According to PET-OMAD-S (machine-learned potential), cubic LaAlO₃ (under uniaxial strain of -3% in the [110] direction) has an energy relative to the unstrained structure of 11.39 meV per atom and a tension-positive uniaxial stress of -11.35 GPa. According to GGA-PBE, a sheet of HfS₂ (uniaxially strained in-plane by +3%, normal to a shortest lattice vector, remaining dimensions unchanged) has an energy relative to the unstrained structure of 8.394 meV per atom and a 2D uniaxial stress σ (positive in tension) of 2.292 N/m. At the PET-OMat-S (machine-learned potential) level, Pb6OTe5 [C2/m] (-2.4% biaxial strain in the (001) plane) shows an energy relative to the unstrained structure of 4.756 meV per atom and a direction-averaged in-plane stress σip (positive for tension) of -0.978 GPa. At the GGA-PBEsol level, trigonal Cd₄Hg₂SeTe₅ [P3m1] (+2.4% biaxial (0001) strain at constant perpendicular cell length) (remark: doubtful) shows an energy relative to the unstrained structure of 10.60 meV per atom.